First-principles data

[DFT-r2SCAN] tetragonal V₂CrRu (P4/mmm), Mössbauer signal from 99Ru nuclei: isomeric shift of ruthenium referred to Ru metal = 0.13 mm/s, e²qQ for Ru = -0.11 mm/s, principal component of the electric field gradient at the ruthenium site = -1.38 ×10²¹ V/m², asymmetry parameter of the electric field gradient at Ru = 0.00